sodium plumbate (C2/m) | GGA-PBE | mass per unit volume 6.09 g/cm3 | E_compound − E_competing phases -131 meV/atom | cohesive energy Ec 3.73 eV/atom
magnesium carbonate (Pmmn) | GGA-PBE | mass per unit volume 2.77 g/cm3 | E_compound − E_competing phases 99 meV/atom | cohesive energy Ec 5.68 eV/atom; vs measured: MgCO3 (R-3c): cohesive energy = 2707.7 kJ/mol (enthalpy of atomisation at 298 K); MgCO3 (magnesite, R-3c): density = 3.037 g/cm³ (given as specific gravity)